{"formula": "α-Al2O3", "case": "Cu_i-N_O pair, charge -1, spin 1/2, about C1 symmetry, nucleus: O with 3 Al at 1.82 to 1.88 Å and 1 Cu at 2.01 Å, 2.53 Å from the atom with the most spin", "xc": "PBEsol on HSE06 geometries", "remark": "this charge is never the stable one", "¹⁷O Fermi contact term [MHz]": -146, "anisotropic ¹⁷O hyperfine coupling constant b (A∥ = a + 2b) [MHz]": -15.9, "CQ(¹⁷O) [MHz]": 1.35, "net spin within the atom's Voronoi cell [electrons]": 0.110}
{"formula": "baddeleyite-type HfO2", "case": "N_i-Ti_Hf pair, charge 0, spin 1/2, about C1 symmetry, nucleus: O with 1 Ti at 2.04 Å and 2 Hf at 2.04 Å, 2.61 Å from the atom with the most spin", "xc": "PBEsol on HSE06 geometries", "remark": "this charge is never the stable one", "¹⁷O Fermi contact term [MHz]": -6.30, "anisotropic ¹⁷O hyperfine coupling constant b (A∥ = a + 2b) [MHz]": -4.67, "net spin within the atom's Voronoi cell [electrons]": 0.029}
{"formula": "m-ZrO2", "case": "point defect Pt_Zr, charge -3, spin 1/2, about C1 symmetry, nucleus: O with 2 Zr at 1.97 to 2.06 Å and 1 Pt at 2.21 Å, 2.21 Å from the atom with the most spin", "xc": "r2SCAN on HSE06 geometries", "remark": "this charge is never the stable one; in a test radical the isotropic part was over 25% off the all-electron value", "¹⁷O Fermi contact term [MHz]": -91.6, "anisotropic ¹⁷O hyperfine coupling constant b (A∥ = a + 2b) [MHz]": -11.0}
{"formula": "MgO", "sg": "Fm-3m", "case": "Li on Mg's site next to Sc on Mg's site, charge +1, spin 1/2, about Cs symmetry, nucleus: O with 6 Mg at 2.08 to 2.14 Å, 2.93 Å from the atom with the most spin, mean of 2 alike", "xc": "PBEsol on HSE06 geometries", "remark": "HSE06, which gave the structure, may spread the hole too far", "¹⁷O Fermi contact term [MHz]": -1.14, "anisotropic ¹⁷O hyperfine coupling constant b (A∥ = a + 2b) [MHz]": -7.01, "CQ(¹⁷O) [MHz]": -0.77, "net spin within the atom's Voronoi cell [electrons]": 0.044}
{"formula": "bixbyite In2O3", "sg": "Ia-3", "case": "N_O-N_O pair, charge +2, spin 1, about C2 symmetry, nucleus: O with 4 In at 2.16 to 2.23 Å, 2.83 Å from the atom with the most spin, mean of 2 alike", "xc": "PBEsol on HSE06 geometries", "¹⁷O Fermi contact term [MHz]": -7.38, "anisotropic ¹⁷O hyperfine coupling constant b (A∥ = a + 2b) [MHz]": -1.58, "CQ(¹⁷O) [MHz]": 1.03, "net spin within the atom's Voronoi cell [electrons]": 0.032}
{"formula": "HfSiO4", "sg": "I41/amd", "case": "Ni on Hf's site, charge 0, spin 1, about C1 symmetry, nucleus: O with 1 Si at 1.61 Å, 1 Ni at 2.04 Å and 1 Hf at 2.21 Å, 2.04 Å from the atom with the most spin", "xc": "PBEsol on HSE06 geometries", "¹⁷O Fermi contact term [MHz]": -30.9, "anisotropic ¹⁷O hyperfine coupling constant b (A∥ = a + 2b) [MHz]": -4.50, "CQ(¹⁷O) [MHz]": 3.31, "net spin within the atom's Voronoi cell [electrons]": 0.048}
{"formula": "α-quartz SiO2", "sg": "P3221", "case": "F on O's site next to Zr on Si's site, charge 0, spin 1/2, about C1 symmetry, nucleus: O with 2 Si at 1.62 Å, 3.32 Å from the atom with the most spin", "xc": "HSE06", "remark": "this charge is never the stable one", "¹⁷O Fermi contact term [MHz]": -10.1, "anisotropic ¹⁷O hyperfine coupling constant b (A∥ = a + 2b) [MHz]": -1.07, "CQ(¹⁷O) [MHz]": -5.31, "η_EFG": 0.33, "net spin within the atom's Voronoi cell [electrons]": 0.025, "local s-channel spin population (PAW-sphere projection) [electrons]": 0.001}
{"formula": "beta-Ga2O3", "sg": "C2/m", "case": "C on O's site next to Fe on Ga's site, charge +3, spin 2, on the Ga site with 6 O at a mean 2.00 Å and the O site with 3 Ga at a mean 1.87 Å, about Cs symmetry, nucleus: O with 3 Ga at 1.93 to 2.03 Å and 1 Fe at 1.97 Å, 1.97 Å from the atom with the most spin, mean of 2 alike", "xc": "r2SCAN on HSE06 geometries", "remark": "in a test radical the isotropic part was over 25% off the all-electron value", "¹⁷O Fermi contact term [MHz]": -10.4, "anisotropic ¹⁷O hyperfine coupling constant b (A∥ = a + 2b) [MHz]": -1.97}
{"formula": "ordered Hf0.5Zr0.5O2", "sg": "Pc", "case": "Y_Zr-Y_Hf pair, polar orthorhombic phase, Hf and Zr in alternate (001) planes, charge -1, spin 1/2, about C1 symmetry, nucleus: O with 1 Hf at 2.06 Å, 1 Zr at 2.11 Å and 2 Y at 2.20 to 2.98 Å, 2.66 Å from the atom with the most spin", "xc": "r2SCAN on HSE06 geometries", "remark": "this charge is never the stable one; in a test radical the isotropic part was over 25% off the all-electron value", "¹⁷O Fermi contact term [MHz]": -13.5, "anisotropic ¹⁷O hyperfine coupling constant b (A∥ = a + 2b) [MHz]": -12.4}
{"formula": "anatase TiO2", "sg": "I41/amd", "case": "Co on Ti's site, charge +2, spin 3/2, about C1 symmetry, nucleus: O with 1 Co at 1.78 Å and 2 Ti at 2.20 to 2.38 Å, 1.78 Å from the atom with the most spin", "xc": "HSE06", "remark": "a lower, rearranged state exists", "¹⁷O Fermi contact term [MHz]": -21.6, "anisotropic ¹⁷O hyperfine coupling constant b (A∥ = a + 2b) [MHz]": -40.6, "CQ(¹⁷O) [MHz]": -11.5, "η_EFG": 0.89, "net spin within the atom's Voronoi cell [electrons]": 0.900, "local s-channel spin population (PAW-sphere projection) [electrons]": 0.014}
{"formula": "cubic Y2O3", "sg": "Ia-3", "case": "Ge on Y's site next to Hf on Y's site, charge -1, spin 1/2, on the Y site with 6 O at a mean 2.28 Å and the Y site with 6 O at a mean 2.28 Å, about C1 symmetry, nucleus: O with 3 Y at 2.14 to 2.21 Å, 3.39 Å from the atom with the most spin", "xc": "PBEsol on HSE06 geometries", "¹⁷O Fermi contact term [MHz]": -10.5, "anisotropic ¹⁷O hyperfine coupling constant b (A∥ = a + 2b) [MHz]": -1.80, "net spin within the atom's Voronoi cell [electrons]": 0.025}